First-principles data

According to DFT-HSE06, W on Ga's site in Ga7AlAs8 (F-43m) (an ordered alloy, on the 4a site with 4 As neighbours at a mean 2.46 Å) has a distance from the W atom to its nearest neighbour, As (charge 0) of 2.47 Å, a displacement of the W atom from the lattice site (charge 0) of 0.09 Å, a distance from the W atom to its nearest neighbour, As (charge -1) of 2.42 Å and a displacement of the W atom from the lattice site (charge -1) of 0.04 Å.
According to PBEsol ΔSCF on r2SCAN+rVV10 geometries, a C atom (bonded to H, O and 2 C; one of 4 alike) of intact adsorbed Hf(OiPr)4 on hydroxyl-covered monoclinic HfO2(-111) with OH densities of 2.3 nm⁻² (terminal) and 2.3 nm⁻² (bridging) (coverage 0.57 per nm²) (remark: its lab check passed, but had no case like this) has a core-level C 1s binding energy (from the vacuum level of the adsorbate-free surface, calibrated to one measured line) of 291.46 eV.
According to DFT-r2SCAN, an interstitial sulfur atom in B4 zinc oxide (in the lowest form on its migration path) (remark: a rival form or path lies close; not checked against measurements) has a lowest principal value of the elastic dipole (positive if it expands the crystal) (charge 0) of 15.1 eV, a middle principal value of the elastic dipole (positive if it expands the crystal) (charge 0) of 15.7 eV and a highest principal value of the elastic dipole (positive if it expands the crystal) (charge 0) of 18.6 eV.
According to r2SCAN with HSE06 band edges, interstitial Mn in ScAl7N8 (Cm) (an ordered alloy) (remark: a lower state may be missing) has a zero phonon line (hole capture at charge +1) of 3.02 eV, a relaxation energy (hole capture at charge +1) of 0.51 eV, a mean phonon energy (hole capture at charge +1) of 87 meV, a lower bound on the Huang Rhys factor (hole capture at charge +1) of 5.9, a classical barrier to nonradiative capture (hole capture at charge +1) of 3.09 eV and an emission width at 300 K (hole capture at charge +1) of 0.51 eV.
At the transition-state theory with Eckart tunneling on PBE0-D3(BJ)//ωB97X-D3(BJ) level, the gas-phase ligand-exchange reaction WO2Cl2 + SiH2I2 → WO2ClI + SiH2ClI (remark: not checked against measurements) shows a log10 of the rate constant in cm³ molecule⁻¹ s⁻¹ (100 °C, high-pressure limit) of -27.6, a log10 of the rate constant in cm³ molecule⁻¹ s⁻¹ (200 °C, high-pressure limit) of -25.0, a log10 of the rate constant in cm³ molecule⁻¹ s⁻¹ (300 °C, high-pressure limit) of -23.3 and a log10 of the rate constant in cm³ molecule⁻¹ s⁻¹ (400 °C, high-pressure limit) of -22.1.
At the HSE06-D3(BJ)//r2SCAN+rVV10 level, the reaction GeH3Cl(g) → GeH3* + Cl* (dissociative adsorption) at neighbouring atoms of two dimers in one row (bare Si and bare Si) on otherwise H-covered Si(001)-2×1 (2.36 nm² cell) (remark: r2SCAN+rVV10 missed its lab check on barriers) shows an activation barrier (from the adsorbed state) of 0.13 eV, a transition-state energy (relative to the separated reactants) of -0.49 eV, a reverse barrier of 2.61 eV and an overall barrier (largest rise from any state to a later one) of 0.13 eV.
At the CCSD(T)//ωB97X-D3(BJ) level, the gas-phase dissociative ionization e⁻ + Se(OH)(OtBu) → Se(OH)⁺ + OtBu + 2 e⁻ (remark: not checked against measurements) shows a thermochemical threshold energy at 0 K of 11.75 eV.
At the DFT-r2SCAN level, the O interstitial near the Al2O3/4H-SiC(0001) interface (5.2 Å into the amorphous Al2O3 from interface 2, the C face, (000-1), of 4H-SiC against Al2O3, bonded to 2 Al at charge 0, bonded to 3 Al at charge -2, Fermi level at the VBM of 4H-SiC, against O2 molecules) (remark: one site in one model; its depth differs with its charge; not checked against measurements) shows a formation energy (charge -2) of -0.02 eV.
According to r2SCAN+rVV10, the band of the antisymmetric C-H stretch of CH3 bonded to Si (6 modes per cell) at the reacting site before the step O-SiMe3* + Al2Me6 → O-Al2Me5* + SiMe4 (earlier: SiMe3(NMe2) binds at O-H and loses NMe2 as HNMe2) on hydroxyl-covered (0001) face of alpha-Al2O3 with 15.3 bridged OH groups/nm² (1.4 nm² cell) (remark: such values missed their lab check in r2SCAN+rVV10) has a harmonic wavenumber (intensity-weighted mean) of 3082 cm-1, an anharmonic wavenumber (Morse estimate) of 2953 cm-1 and a harmonic wavenumber with D in place of H of 2279 cm-1.
According to rev-vdW-DF2, the reaction Rh(CH2CHCH2)3* + O* → Rh(CH2CHCH2)2(CH2CHCH)* + OH* on the Rh(100) surface (remark: this method puts whole depositions too far uphill; a bond is so stretched that an adsorbate may be little more than its pieces) has a reaction energy (each species adsorbed separately) of -0.52 eV.
According to r2SCAN ΔSCF on r2SCAN+rVV10 geometries, an O atom (in C3H9O4Si; bonded to 2 O) of the adsorbed product of the step O-SiMe2(OMe)* + O3 → O-SiMe(OMe)(OOOMe)* (earlier: SiMe2(OMe)2 binds at O-H and loses OMe as MeOH) on (101) surface of α-cristobalite SiO2 with a single-silanol density of 4.9 nm⁻² (coverage 0.61 per nm²) (remark: not checked against measurements; the product may have lower forms; less sure, as electrons probably drifted into a level that the hole pulls down) has a core-level O 1s binding-energy shift (relative to O bonded to 2 O in gaseous O3) of -6.41 eV and a final-state (screening) part of the O 1s shift (relative to O bonded to 2 O in gaseous O3) of -2.20 eV.
According to spin-polarized r2SCAN+rVV10 on geometries relaxed without spin, a shorted capacitor of polar (Pca21) Hf0.5Zr0.5O2 (111) between Ru(0001) electrodes (6 cation planes thick, ordered alloy, hcp Ru strained to fit the film, abrupt single-domain model, polarization counted from cubic fluorite, with V in place of all the outermost cations and 1/2 O added for each outermost cation at its top interface, polarized away from the top interface) (remark: the same calculation in HSE06 missed its lab check; sensitive to spin) has an electron barrier (interface that the polarization points away from) of 2.25 eV, an electron barrier (interface that the polarization points toward) of 2.09 eV, a hole barrier (interface that the polarization points away from) of 2.29 eV and a hole barrier (interface that the polarization points toward) of 2.45 eV.
At the HSE06 + transition-state theory with a kT/h prefactor level, an O vacancy near the interface of SiO2 on Si0.5Ge0.5(001) strained to Si (2.0 Å into the amorphous SiO2 from interface 1, total charge +1, reaction: among the atoms of Si-H-Si, a step that breaks Si-H and forms Si-Si and O-H) (remark: one path at one site in one model; a more direct path may be much lower; not checked against measurements) shows a log10 of the zero-point-corrected forward rate per second (at 125 °C) of -20.3 and a log10 of the zero-point-corrected forward rate per second (at 400 °C) of -6.5.
At the DFT-HSE06 level, S on C's site next to a vacancy of C in C (Fd-3m) (in its lowest form at each charge) shows a change in formation energy at a hydrostatic volume change of -1.5% (charge 0) of 39 meV, a change in formation energy at a hydrostatic volume change of +1.5% (charge 0) of -46 meV, a change in formation energy at -2% biaxial strain in the (001) plane in the most favourable orientation (charge 0) of 60 meV, a change in formation energy at +2% biaxial strain in the (001) plane in the most favourable orientation (charge 0) of -136 meV, a change in formation energy at -1% strain under uniaxial stress along [110] in the most favourable orientation (charge 0) of -149 meV and a change in formation energy at +1% strain under uniaxial stress along [110] in the most favourable orientation (charge 0) of -190 meV.
According to HSE06 ΔSCF on r2SCAN geometries, an O atom (neighbours In at 2.06 Å (which has 5 O), In at 2.10 Å (5 O), In at 2.15 Å (6 O)) in amorphous In-Zn oxide (In:Zn = 5:1) (defect-free, quenched sample 3) (remark: not checked against measurements; a learned potential made the glass) has a core-level O 1s binding-energy shift (relative to its element's mean in the defect-free film) of -0.09 eV.
According to ωB97M-V//ωB97X-D3(BJ), the gas-phase ligand-exchange reaction Ta(CH3O)5 + Zn(C2H5)2 → Ta(C2H5)(CH3O)4 + Zn(C2H5)(CH3O) (remark: not checked against measurements) has a reaction enthalpy at 298 K of 75.3 kJ/mol, a Gibbs energy of reaction at 100 °C and 1 bar of 70.1 kJ/mol, a Gibbs energy of reaction at 200 °C and 1 bar of 68.7 kJ/mol, a Gibbs energy of reaction at 300 °C and 1 bar of 67.3 kJ/mol and a Gibbs energy of reaction at 400 °C and 1 bar of 65.9 kJ/mol.